Li2Sb [P-62c], gallium-on-antimony substitution (11-fold site), 1 in every 12 substituted by DFT-r2SCAN → a 7.897 angstrom, unit-cell parameter c 6.630 angstrom, average distance from the dopant site to its 11 nearest neighbors 3.000 angstrom, per-atom volume change ΔV/V_0 -0.234 %
YNbO4 [P2/c] by DFT-HSE06 → a 5.096 angstrom, lattice constant b 5.434 angstrom, unit-cell parameter c 5.294 angstrom
AlSeAt [C2/m], Sb substituting for Se, 1 in 12 by r²SCAN+D3(BJ) → a 15.39 angstrom, lattice constant b 3.916 angstrom, unit-cell parameter c 7.325 angstrom, average distance from the dopant site to its 3 nearest neighbors 2.623 angstrom, per-atom volume change ΔV/V_0 0.738 %
FeMnYGe2, (100)-oriented film, approximately 8 Å thick by DFT-PBEsol → a 3.886 angstrom, lattice constant b 10.48 angstrom, mean nearest-neighbour (NN) spacing 2.465 angstrom, height difference Δz between the highest and lowest atoms 6.242 angstrom
Ca3Y [P4/nmm] by DFT-r2SCAN → a 3.878 angstrom, unit-cell parameter c 21.45 angstrom, calculated density 2.153 g cm⁻³, mean nearest-neighbour (NN) spacing 3.751 angstrom, smallest interatomic separation 3.487 angstrom
Ba3Ag4Sn2 [C2/m] by DFT-PBEsol → a 12.38 angstrom, lattice constant b 4.802 angstrom, unit-cell parameter c 9.450 angstrom, calculated density 6.525 g cm⁻³, mean nearest-neighbour (NN) spacing 3.013 angstrom, lattice parameter β (conventional cell) 101.7 degrees
Al2Ga5As5Sb2 [P1] by DFT-r2SCAN → a 4.109 angstrom, lattice constant b 9.177 angstrom, unit-cell parameter c 10.05 angstrom
Ag2CaBaAs2 [P-3m1], lead-on-silver substitution, 1 in every 8 substituted by DFT-r2SCAN → a 4.574 angstrom, unit-cell parameter c 8.510 angstrom, average distance from the dopant site to its 3 nearest neighbors 2.841 angstrom, per-atom volume change ΔV/V_0 3.391 %